First-principles data

Crystal & Case & Functional & Remark & Result \\
\hline
α-cristobalite SiO2(101) with 2.4 OSiMe3 and 2.4 OH per nm² & etch step (*O)Si(CH3)3 + HI(g) → (*O)SiI(CH3)2 + CH4(g) (HI replacing CH3), 1.63 nm² cell & ωB97M-V//r2SCAN+rVV10 with a CCSD(T) cluster correction & not checked against measurements & reactant adsorption energy before reaction (negative means binding) -0.18 eV; reaction energy at infinite separation of both reactants and products -1.00 eV; reaction energy from the separated reactants to the adsorbed products, before desorption -1.22 eV; energy change on desorption of the gaseous product 0.22 eV \\
Si(100)-(2×1), with one H on each dimer atom & reaction Si-H* + SiMe3Cl → Si-SiMe3* + HCl (ligand exchange on a hydrogen-ended surface), 1.18 nm² cell & ωB97M-V//r2SCAN+rVV10 & not checked against measurements & reactant adsorption energy (negative if bound) -0.39 eV; E_rxn (separated products vs. separated reactants) 0.81 eV; reaction energy from separated reactants to adsorbed products, before desorption 0.76 eV; ΔE_des of the gaseous product 0.05 eV \\
(110) facet of MgF2 & ligand transfer F* + Hacac → acac* + HF, which hands acac to a top Mg atom (originally bonded to 5 F), 1.58 nm^2 surface supercell & r2SCAN+rVV10 & not checked against measurements & reactant adsorption energy before reaction (negative means binding) -1.92 eV; reaction energy from the separated reactants to the adsorbed products, before desorption 0.20 eV; reaction energy ΔE = E(separated products) − E(separated reactants), lowest-energy surface structure found -0.35 eV \\
Si0.5Ge0.5(100) (2×1) reconstruction with one Cl on each atom of the dimers & etch step (*Si)SiCl3 + Cl(g) → *Si• + SiCl4(g) (Cl• breaking the last Si-Si back bond; once the site has reacted with 2 Cl2), 1.22 nm^2 surface supercell & RPBE//r2SCAN+rVV10 & not checked against measurements; includes the strain of a crowded layer; one random arrangement of the alloy; without the halogen atom's spin-orbit coupling & reactant adsorption energy before reaction (negative means binding) -0.18 eV \\
β-Si3N4(0001) slab capped with 6.0 NH2/nm² and 6.0 NH/nm² & etch step (*N)2(*NH)Si(OH) + HF(g) → (*N)2(*NH)SiF + H2O(g) (HF replacing OH), supercell cross-section 1.50 nm² & HSE06-D3(BJ)//r2SCAN+rVV10 & not checked against measurements & E_ads of the reactant (negative if bound) -0.67 eV; energy of reaction for infinitely separated reactants and products -0.21 eV; reaction energy from separated reactants to adsorbed products -0.69 eV; E_des of the gaseous product 0.48 eV \\